Calculated properties

crystal; symmetry; case; theory; remark; result
gas-phase dissociative ionization e⁻ + SiH3(CH2SiMe3) → SiH2(CH2SiMe3)⁺ (rearranged) + H + 2 e⁻; -; -; CCSD(T)//ωB97X-D3(BJ); not checked against measurements; thermochemical threshold energy at 0 K 10.08 eV
trimolybdenum silicide (Mo3Si); Pm-3n, No. 223; substitutional O (O_Si) in the off-centre configuration; r2SCAN; not checked against measurements; "formation energy relative to that of O's most stable site (extreme Mo-rich limit, where a native defect costs no energy) 0.00 eV; formation energy relative to that of O's most stable site (extreme Si-rich limit, where a native defect costs no energy) 3.08 eV; formation energy relative to that of O's most stable site (chemical potentials midway between their two extremes) 1.13 eV"
otherwise H-saturated Ge(001)(2×1); -; reaction Cl* + H* → HCl(g) (recombinative desorption) with one atom from each of two neighbouring top atoms that aren't dimerised (GeH-Cl and GeH-H), periodic surface cell, 2.56 nm²; transition-state theory on r²SCAN+rVV10; "this method missed its lab check on barriers; a lower path may exist"; "log10 of the rate constant of crossing the barrier in s⁻¹ (300 °C) -3.1; log10 of the rate constant of crossing the barrier in s⁻¹ (400 °C) -0.7; log10 of the rate constant of crossing the barrier in s⁻¹ (500 °C) 1.1"
RuTi; Pm-3m, No. 221; vacancy-mediated migration of tungsten, replacing titanium, with a titanium-site vacancy as its partner; r2SCAN; this method missed its lab check; activation energy of diffusion at a fixed vacancy concentration 3.48 eV
a Si dangling bond (backed by three Si) with added F near the interface of SiO2 on Si(001) (model 3); -; 0.9 Å into the Si from interface 2; HSE06; "one site in one model; the site was built around H, so may be tight; a lower structure may be missing; not checked against measurements"; "passivation reaction energy (negative if exothermic) exchanging atoms with F2 molecules (Fermi level at mid-gap of Si) -4.72 eV; passivation reaction energy (negative if exothermic) from HF, releasing 1/2 H2 (Fermi level at mid-gap of Si) -1.81 eV"
the aqueous oxidation of the Si-H bond of SiF3-H by H2O2; -; 3 further explicit waters, etchant at 1 mol/L, multistep oxidation; PBE0-D3(BJ)/SMD//B3LYP-D4; this method missed its lab check; "Gibbs energy barrier at 25 °C (largest rise from the reactants or any minimum reached first) 59.1 kJ/mol; log10 of the Eyring rate per bond in s⁻¹ (25 °C, 1 mol/L of etchant) 2.4"
SiBr4/a-HfO2 with 6.7 surface OH groups per nm²; -; coverage 0.84 per nm², reacted: split into SiBr3 (on O) and Br (on Hf), 1 Br-Si bond opened; ωB97M-V//r²SCAN+rVV10; "not checked against measurements; one small patch, and a learned potential made the glass; other products may be lower"; reactive adsorption energy from the gas (negative if exothermic) -2.51 eV
α-quartz silica; P3221, No. 154; aluminum on the silicon site adjacent to an oxygen-site vacancy (Al_Si–V_O), charge state 0, total spin 1/2, approximate point group C1; r²SCAN on HSE06 geometries; this charge is never the stable one; "net spin on all the Al atoms 0.15 electrons; net spin on all the O atoms 0.28 electrons; net spin on all the Si atoms 0.57 electrons"